DFT results

Task: estimate the r2SCAN+rVV10 result for polar orthorhombic (Pca21) ZrO2 with Cr on 6.25% of the cation sites and compensating vacancies on 1.56% of the O sites (stress-free, one quasi-random Zr30Cr2O63 cell) (remark: not checked against measurements).
Answer: lattice constant a 5.261 Å, lattice constant b 5.052 Å and lattice constant c 5.066 Å

Q: What does GGA-PBEsol give for polar o-phase (Pca21) Hf0.5Zr0.5O2 containing uncompensated O vacancies at a site concentration of 1.56% (film orientation (111), +2% biaxial strain, Hf16Zr16O63 simulation cell, one quasi-random structure) (remark: not checked against measurements)?
A: The lattice constant a is 5.288 Å, the lattice constant b is 5.077 Å and the lattice constant c is 5.081 Å.

Q: What does r²SCAN give for tetragonal HgPt5P [P4/mmm]?
A: The lattice constant a is 3.936 Å and the lattice constant c is 7.191 Å.

Task: estimate the HSE result for scandium-doped wurtzite GaN (37.5% of cation sites) (cell and ions relaxed to zero stress, single Ga30Sc18N48 SQS cell).
Answer: lattice constant a 3.318 Å and lattice constant c 5.206 Å

Task: estimate the r2SCAN+rVV10 result for wurtzite AlN with 8.33% Zn and 8.33% Si on the cation sublattice (film orientation (0001), +3% biaxial strain, Al40Zn4Si4N48 simulation cell, one quasi-random structure) (remark: not checked against measurements).
Answer: lattice constant a 3.194 Å and lattice constant c 4.897 Å

Task: estimate the r²SCAN result for cation-deficient wurtzite Al0.75Sc0.25N with 2.08% of cation sites vacant to compensate Zr on 6.25% of cation sites (film orientation (0001), +2% biaxial strain, Al32Sc12Zr3N48 simulation cell, one quasi-random structure) (remark: not checked against measurements).
Answer: lattice constant a 3.344 Å and lattice constant c 4.831 Å

Task: estimate the GGA-PBEsol result for polar orthorhombic (Pca21) HfO2 with Mg on 6.25% of the cation sites and compensating vacancies on 3.12% of the O sites ((111) film at 0% biaxial strain, one quasi-random Hf30Mg2O62 cell) (remark: not checked against measurements).
Answer: lattice constant a 5.214 Å, lattice constant b 5.028 Å and lattice constant c 5.046 Å

Task: estimate the r2SCAN+rVV10 result for lanthanum-doped HfO2 in the polar Pca2_1 phase, La on 6.25% of cation sites with compensating V_O on 1.56% of O sites (film orientation (001), -1% biaxial strain, Hf30La2O63 simulation cell, one quasi-random structure) (remark: not checked against measurements).
Answer: lattice constant a 5.211 Å, lattice constant b 4.993 Å and lattice constant c 5.124 Å

Task: estimate the LDA result for zinc blende Al0.75Sc0.25N with Y on 16.7% of the cation sites (stress-free, one quasi-random Al28Sc12Y8N48 cell) (remark: not checked against measurements).
Answer: lattice constant a 4.592 Å

Q: What does LDA give for Ca-Ti co-doped h-BN-like AlN (12.5% Ca, 12.5% Ti of cation sites), constrained to be planar (cell and ions relaxed to zero stress, single Al36Ca6Ti6N48 SQS cell) (remark: not checked against measurements)?
A: The lattice constant a is 3.376 Å and the lattice constant c is 4.224 Å.

Q: What does r²SCAN give for NbS [P-6m2]?
A: The lattice constant a is 3.3018 Å and the lattice constant c is 3.3121 Å.
Experimentally, NbS (P-6m2) has a = 3.32, c = 3.23 Å (WC type, S-poor, in equilibrium with Nb, X-ray powder diffraction).

Task: estimate the GGA-PBEsol result for AlN in the NaCl (B1) structure containing 33.3% scandium on the metal sites (cell and ions relaxed to zero stress, single Al32Sc16N48 SQS cell).
Answer: lattice constant a 4.211 Å